Calculated properties

monoclinic TaW6 in C2/m, #12 by GGA-PBEsol -> lowest optical phonon at the zone centre (negative if imaginary) 121.0 cm⁻¹
Mn2CoNiP2 in Pmn21 by MACE-MPA-0 (machine-learned potential) -> lowest optical phonon at the zone centre (negative if imaginary) 124.9 cm⁻¹